Calculated properties

bare Ru(0001) slab, surface Ru atom (bonded to H and 9 Ru; level with the adsorbate-free surface's top heavy atom; one of 2 alike) beside reacted BuSH (split into C4H9S (on Ru) and H (on Ru)), areal coverage of 0.99 per square nanometer / RPBE ΔSCF on r2SCAN+rVV10 geometries (remark: its lab check passed, but had no case like this; other products may be lower) / Ru 3d5/2 XPS peak position on a Fermi-referenced binding-energy scale calibrated with one measured line: 279.67 eV / ruthenium 3d5/2 core-electron binding energy shift (ΔCEBE) from the same level in the substrate: -0.33 eV
clean (110) surface of RuAl, surface Ru atom (bonded to 6 Al and 4 Ru, and to Cl of the adsorbate; 0.1 Å above the adsorbate-free surface's top heavy atom; one of 2 alike) beside intact adsorbed SOCl2, areal coverage of 1.00 per square nanometer / PBEsol ΔSCF on r2SCAN+rVV10 geometries (remark: its lab check passed, but had no case like this; partly dissociated, with a bond stretched by over 18%; its calibration, in a metal, may not carry over; at best metastable, as a reacted form is lower) / Ru 3d5/2 XPS peak position on a Fermi-referenced binding-energy scale calibrated with one measured line: 278.79 eV